DFT results

crystal; symmetry; method; shear modulus μ [GPa]; Young's modulus [GPa]
Ti2O3F2; Cmmm; r2SCAN; 70; 185
Be3B2O3N2; No. 160; r2SCAN; 232; 548
TiWSiO7; P21; r2SCAN; 28; 72
CsZnAmS3; No. 63; r2SCAN; 15; 39
K4CaI6; No. 167; r2SCAN; 6; 16
Mg3Pd6Ga2Sb; No. 139; PBEsol; 28; 77
Li3Ga3As4O12; No. 220; r2SCAN; 13; 35
ScCu4P2; No. 136; r2SCAN; 60; 158
CaTe; No. 216; r2SCAN; 4.2; 12
Ba2AlNbO6; No. 225; r2SCAN; 105; 262
Ag3CuRh2O6; No. 12; r2SCAN; 38; 105
Y6MoO12; No. 148; r2SCAN; 71; 185
In2W2N3; No. 187; r2SCAN+rVV10; 96; 244
Ti4CN3; No. 221; r2SCAN; 211; 509
Y3Ge2Te; Pmmn; r2SCAN; 39; 98
Co2N; No. 58; r2SCAN; 98; 254